Simulation summary

| crystal | space group | theory | R at λ = 450 nm [%] | R at λ = 550 nm [%] | R at λ = 633 nm [%] | R at λ = 650 nm [%] |
|---|---|---|---|---|---|---|
| Nb7Rh | R-3m | r2SCAN meta-GGA | 59 | 65 | 68 | 68 |
| La2CuAl3 intermetallic | Fmmm | r2SCAN meta-GGA | 50 | 49 | 49 | 49 |
| Ta2NbPt8 intermetallic | C2/m | r2SCAN meta-GGA | 55 | 54 | 56 | 56 |
| Mg4TiRh5 | P4/mmm | r2SCAN meta-GGA | 48 | 50 | 53 | 54 |
| scandium magnesium rhodium phosphide ScMg2Rh5P2 | P4/mbm | r2SCAN meta-GGA | 43 | 45 | 53 | 55 |
| TaPdGa intermetallic | I4mm | r2SCAN meta-GGA | 48 | 52 | 49 | 48 |
| La2Cu3In intermetallic | Fmmm | r2SCAN meta-GGA | 44 | 55 | 65 | 68 |
| Sr5Al5Bi intermetallic | P-6m2 | r2SCAN meta-GGA | 51 | 46 | 57 | 58 |